First-principles data

| Formula | Space group | System | Theory | Remark | Defect formation enthalpy ΔH_f [eV] |
|---|---|---|---|---|---|
| monoclinic Al2PdPt2Zr3Mg | Cm | neutral Mg_Pt, 27-atom supercell, elemental reference states | r2SCAN | - | 3.2 |
| rhombohedral ScMg2SbO6 | R3 | neutral V_O (site 2 of 2), 40-atom supercell, elemental reference states | HSE06 | doubtful: it includes the strain energy of another functional's geometry | 5.0 |
| tetragonal Pt9TiHf2 | P4/mmm | neutral N_i, 24-atom supercell, elemental reference states | PBEsol | - | 2.4 |
| orthorhombic Al3Cu2NiScY2 | Amm2 | neutral V_Cu, 36-atom supercell, elemental reference states | PBEsol | - | 1.0 |